r2SCAN predicts that Ca replacing In (CaIn) in Ni3Sn-type Ti$_{3}$In (1 of 6 replaced) has a ΔE$_{sub}$ of 3.35 eV.
PET-MAD-S 1.6 (machine-learned potential) gives ZnYInGeN4 [C2] an E$_{mix}$ (ref. ZnY$_{2}$GeN$_{4}$ and ZnIn$_{2}$GeN$_{4}$, both I$\bar{4}$2m) of 3.347 meV atom⁻¹.
r2SCAN+D3(BJ) predicts that a 2D form of Zr$_{3}$S$_{2}$Se$_{4}$ [C2/m] (number of layers: 2) has a hole effective mass (harmonic mean over directions) of 0.213 mₑ.
GAM gives a (11$\bar{2}$0) slab of strontium nickel copper silicide (SrNiCuSi) [P$\bar{6}$m2] (10.1-Å-thick slab) an average DOS within approximately ±0.2 eV of the Fermi level of 0.659 states/eV per atom.
HSE06 predicts that the (110) surface of SrCd2 [Imma] (8.5 Å film) has a theoretical E$_{g}$ of 0.00 eV.
v2-sregTM predicts that DyCuSn intermetallic [P6$_{3}$mc] has an average DOS within approximately ±0.2 eV of the Fermi level of 1.644 states/eV per atom, a spin polarization ratio near the Fermi energy of -90.33 % and a maximum spin magnetic moment on a single atom of 4.745 μB.
r2SCAN predicts that Zr$_{3}$Ti$_{3}$GeSi$_{2}$ [P$\bar{6}$2m] has an a-axis length of 7.072 angstrom, a c-axis lattice parameter of 3.695 angstrom, a crystal density of 5.666 g/cm^3, a mean nearest-neighbor separation of 2.684 angstrom and an average distance between Ti and its 12 nearest neighbours of 2.940 angstrom.
HSEsol predicts that Co replacing Ni (CoNi) in Zr$_{2}$Ni$_{2}$Ag intermetallic [P4/mbm] (1 of 12 replaced) has an average DOS within approximately ±0.4 eV of the Fermi level of 0.559 states/eV per atom.